First-principles data

DFT (r2SCAN) run on fcc Cu Σ11 (113)[1-10] symmetric tilt GB with Mo at the boundary, 1.18 solute atoms/nm² (remark: this method missed its lab check) finished: E_seg at the most stable site (reference: most stable site in bulk Cu, negative = bound) = -0.19 eV